* antiferrodistortive TiSrO3, Na dopant on a Sr site complexed with a Na dopant on a Sr site, charge -1, spin 1/2, about C1 symmetry, nucleus: Na with 11 O at 2.60 to 2.97 Å, part of the defect, 6.19 Å from the atom with the most spin: HSE06 hybrid DFT (remark: this charge is never the stable one; some of the distortion may be the host's own; the isotropic part lacks core polarization) ²³Na A-tensor eigenvalue with the smallest absolute value -0.06 MHz, ²³Na HFC principal value Ai (middle in magnitude) -0.10 MHz, principal ²³Na hyperfine coupling constant (largest in magnitude) 0.16 MHz